Calculated properties

Compound  Space group  System  Method  Result
Zr2S  P-3m1  Te substituting for S, 1 in 9  DFT-r2SCAN  DOS within ~0.4 eV of E_F 0.438 states/eV per atom
VFe₂Pt₃  P4/mmm, No. 123  -  PET-OMat-S (machine-learned potential)  single-crystal elastic constant C44 113.8 GPa; Voigt-Reuss-Hill Poisson ratio ν_VRH 0.287; longitudinal acoustic velocity (polycrystalline average) 4.671 km s⁻¹; transverse sound velocity v_t of the polycrystalline aggregate 2.554 km s⁻¹; θ_D from elastic constants 351.1 K